Computed values

LDA gives the (001) facet of monoclinic ordered NiGe0.5Si0.5 (P2_1/m) (5.7 Å thick film) a work function φ of 4.48 eV.
PBE gives the (100) surface of HfCoNiSi2 (I-4m2) (3.7 Å film) a work function φ of 4.18 eV.
PBEsol+SOC predicts that the (001) facet of orthorhombic WGeSi (Cmcm) (11.5 Å thick film) has a work function φ of 4.43 eV.
LDA gives the (110) surface of Ti2AgIn (P4mm) (4.6 Å film) a work function φ of 4.56 eV.